r2SCAN gives the (11-20) Au2AgCuIn surface in R3m, No. 160 (8.9 Å thin film) a mean distance to the nearest neighbour of 2.647 Å, a distance between the film's outermost nuclei of 8.982 Å and a shortest distance between two atoms of 2.482 Å.
PBEsol predicts that a (100) film of CaMgPd (about 14 Å thick, with Cd for the outermost Mg) has a mean distance to the nearest neighbour of 2.795 Å, a height between the outermost atoms of 13.72 Å and a distance from a replaced site to the nearest atom of the rest of the film of 2.687 Å.
PBEsol gives the (010) Ba6PtAs2 surface in C2/m, No. 12 (4.6 Å thin film) a mean distance to the nearest neighbour of 2.962 Å, a distance between the film's outermost nuclei of 4.122 Å and a shortest distance between two atoms of 2.905 Å.
HSE06 predicts that the (001) strontium tellurate surface in P2/c, No. 13 (10.6 Å thin film) has a mean distance to the nearest neighbour of 1.954 Å, a distance between the film's outermost nuclei of 9.969 Å and a shortest distance between two atoms of 1.818 Å.
r2SCAN gives the (110) Ti5MnRh4 surface in P4/mmm, No. 123 (6.3 Å thin film) (remark: doubtful) a mean distance to the nearest neighbour of 2.588 Å, a distance between the film's outermost nuclei of 4.717 Å and a shortest distance between two atoms of 2.533 Å.
r2SCAN gives the (001) surface of PdNi4S8 in F-43m (9.4 Å film) a mean distance to the nearest neighbour of 2.229 Å, a distance between the film's outermost nuclei of 7.253 Å and a shortest distance between two atoms of 2.197 Å.
r2SCAN predicts that the (110) Ti2Nb3N5 surface in I4/mmm, No. 139 (6.5 Å thin film) has a mean distance to the nearest neighbour of 2.091 Å, a distance between the film's outermost nuclei of 4.633 Å and a shortest distance between two atoms of 2.005 Å.
r²SCAN+rVV10 predicts that a nanosheet of chromium(III) oxychloride in Pmmn, No. 59 (1L) has a mean distance to the nearest neighbour of 2.092 Å, a height between the outermost atoms of 5.074 Å, a lattice constant a of 3.180 Å and a lattice constant b of 3.858 Å.
HSE06 predicts that the (010) surface of InGa4AlSb6 in Cm (19.6 Å film) has a mean distance to the nearest neighbour of 2.660 Å, a distance between the film's outermost nuclei of 18.31 Å and a shortest distance between two atoms of 2.605 Å.
r2SCAN gives the (110) Ta5VMo4 surface in P4/mmm, No. 123 (9.0 Å thin film) a mean distance to the nearest neighbour of 2.686 Å, a distance between the film's outermost nuclei of 6.808 Å and a shortest distance between two atoms of 2.589 Å.
r2SCAN predicts that the (010) surface of Y2Cu2O5 in C2/m (3.9 Å film) has a mean distance to the nearest neighbour of 1.936 Å, a distance between the film's outermost nuclei of 2.120 Å and a shortest distance between two atoms of 1.835 Å.
PBEsol gives a (001)-oriented slab of Co3PtNi2 (about 10 Å thick, with iron in place of the outermost cobalt) a mean distance to the nearest neighbour of 2.477 Å, a height between the outermost atoms of 8.829 Å and a distance from a replaced site to the nearest atom of the rest of the film of 2.512 Å.